Q: What does rev-vdW-DF2 give for the band of the O-H stretch of OH bonded to Si (one mode per cell) at the reacting site before the step O-SiMe3* + ZrCp(NMe2)3 → O-Zr(C5H5)(NMe2)2* + SiMe3(NMe2) (earlier: SiMe3(NMe2) binds at O-H and loses NMe2 as HNMe2) on α-cristobalite SiO$_{2}$(101) slab bearing 4.9 single silanols (≡Si-OH) per square nanometer of surface (1.6 nm² per periodic cell) (remark: not checked against measurements)?
A: The infrared intensity (per cell, field normal to the surface) is 27 km/mol.

Q: What does r²SCAN+rVV10 give for the band of the rock of SiH2 bonded to C and Si (mixed with the motion of the slab's own bonds; one mode per cell) at the reacting site after the step SiH3CH3(g) → SiH2CH3* + H* (at the two atoms of one dimer (bare Si and bare Si)) on clean Si(001)-2×1 (2.4 nm² cell) (remark: not checked against measurements; the product may have lower forms)?
A: The infrared intensity (per cell, field normal to the surface) is 0.3 km/mol.

Q: What does PBEsol give for the band of the symmetric N-H stretch of weakly hydrogen-bonded NH2 bonded to Si (5 modes per cell) at the reacting site before the step N-MoF5* + N2H4 → N-MoF4(NHNH2)* + HF (earlier: MoF6 binds at N-H and loses F as HF; one surface proton had also moved) on β-Si$_{3}$N$_{4}$(0001) with NH$_{2}$ and NH coverages of 6.0 and 6.0 nm⁻² (1.5 nm² per periodic cell) (remark: not checked against measurements; rough, from few k-points)?
A: The infrared intensity (per cell, summed over both in-plane directions) is 460 km/mol.